compound; system; functional; remark; shortest bond from adsorbate Ru to surface Al [Å]
Ru(acac)2(CO)2 adsorbed on Ru(0001) precovered with 13.2 Al per nm²; 1.59 nm² cell, acac: acetylacetonate; rev-vdW-DF2; "the surface itself rearranges; the search may have missed a lower arrangement of the layer"; 3.12